r2SCAN run on low-density non-crystalline InGaZnO₄ (mass density 4.75 g/cm³), O atom (bonded to 1 In, 1 Ga and 1 Zn; 3.05 Å from the defect) at an O vacancy holding one H (charge -1; as H on metal; the missing O was bonded to 2 In, 1 Ga and 1 Zn; nearest metals Ga at 1.7 Å, Zn at 2.6 Å, In at 2.6 Å, In at 3.0 Å and Zn at 3.4 Å) (remark: not checked against measurements; a learned potential made the glass; it may ionize in a larger cell; metals trap two of the electrons, and in HSE06 such forms are almost never as stable as charge +1; includes a lasting rearrangement of the glass; without the cell's charged background, about 0.2 eV higher per unit of positive charge; with the core hole its sign may differ) finished: ΔEB(O 1s, initial state) with respect to the pristine-film O average = 0.01 eV, ΔEB(O 1s, initial state) with respect to the same site in the defect-free cell = -0.19 eV